Crystal & Space group & Case & Method & Remark & Result \\
\hline
TaMo$_{2}$CrN$_{2}$ & P4mm & - & PBEsol+DMFT & - & largest lasting magnetic moment of any d shell in the paramagnetic regime 2.338 Bohr magnetons; maximum short-time (τ = 0) d-shell moment 2.830 Bohr magnetons \\
Ca$_{2}$SnSe$_{4}$ & Cmmm & - & N12-SX & doubtful & calculated width of the largest electronic gap close to E$_{F}$ 1.241 eV \\
MgLu$_{2}$TiO$_{6}$ & R-3 & - & MACE-MPA-0 (machine-learned potential) & without LO-TO splitting & highest phonon wavenumber at q = 0 (without LO–TO splitting) 674 cm^-1 \\
Al$_{4}$GaN$_{3}$As$_{2}$ & P1 & - & PBE0 & doubtful: it includes the strain energy of another functional's geometry & alloy formation enthalpy from the C2 parent compounds Al$_{5}$N$_{3}$As$_{2}$ and Ga$_{5}$N$_{3}$As$_{2}$ 16.60 meV atom⁻¹ \\
ordered Cd$_{0.25}$Hg$_{0.75}$Se$_{0.25}$Te$_{0.75}$ & R3m & - & HSE & - & calculated width of the largest electronic gap close to E$_{F}$ 0.305 eV; calculated highest occupied to lowest unoccupied eigenvalue gap 0.305 eV \\
D019 Ti3In & P63/mmc & W substituting for Ti, 1 in 18 & SCAN+rVV10 & doubtful: it includes the strain energy of another functional's geometry & energy of substitution 0.6 eV \\
Hf2VS4Se2 & C2/m & - & rVV10 & - & lowest zone-centre optic mode frequency (negative when imaginary) 47.27 cm^-1 \\
ZnGeO3 & Pnma & S substituting for O (4-fold site), 1 in 24 & GGA-PBEsol & - & calculated width of the largest electronic gap close to E$_{F}$ 1.457 eV; calculated highest occupied to lowest unoccupied eigenvalue gap 1.457 eV \\
Ga3Al3AsSb5 & Pm & - & r2SCANh & - & calculated width of the largest electronic gap close to E$_{F}$ 1.111 eV; calculated highest occupied to lowest unoccupied eigenvalue gap 1.111 eV \\
Fe$_{11}$Co & P-6m2 & - & HISS & - & density of states within about 0.4 eV of the Fermi energy 0.621 states/eV per atom \\
ordered CdS$_{0.4}$Te$_{0.6}$ (100) surface & Imm2 & 4.4 Å film & HISS & - & ionisation energy 6.4 eV \\
Pb8Se3Te5 & Pmm2 & neutral Te vacancy (site 3 of 3), 32-atom cell & HSE & - & average outward displacement of the defect's nearest neighbors -0.096 Å; largest displacement of a host atom 0.891 Å \\